First-principles data

MgCrB14 in Imma was studied in DFT-r2SCAN, where its abs(CQ) for Cr equals 20.0 MHz and its highest nuclear quadrupole resonance frequency of chromium equals 10.1 MHz.